Computed values

HSE06 predicts that a nearest-neighbor V(Hf)–Hᵢ pair in Hf1 O2 [Pca2₁] (remark: v_Hf–H_i(-5) may not be converged; v_Hf(-4) may not be converged; v_Hf can rearrange into a lower defect) has a binding energy (positive if they attract) (v_Hf(-4) + H_i(-1) → v_Hf–H_i(-5)) of 0.16 eV.